First-principles data

MACE-MPA-0+D3(BJ) (machine-learned potential) predicts that the neutral point defect V$_{Se}$ in CdI2-type HfSe$_2$ (under +0.8% of biaxial strain in the (0001) plane, 27-atom cell, Hf-rich) has a formation energy E$_f$ of 0.80 eV.
PBE gives the neutral point defect V$_{Ti}$ (site 3 of 3) in Ti$_5$CP$_4$ (C2/m, no. 12) (30-atom cell, from the pure elements) (remark: doubtful: it includes the strain energy of another functional's geometry) a formation energy E$_f$ of 4.05 eV.
LDA predicts that the neutral point defect V$_{Mo}$ in MnMoO$_4$ (P2/c, no. 13) (24-atom cell, from the pure elements) (remark: not the ground state) has a formation energy E$_f$ of 5.03 eV.
PW91 gives the neutral point defect Y$_{Li}$ (site 3 of 4) in Li$_6$LaYBi$_4$ (P2/m, no. 10) (24-atom cell, from the pure elements) a formation energy E$_f$ of 0.32 eV.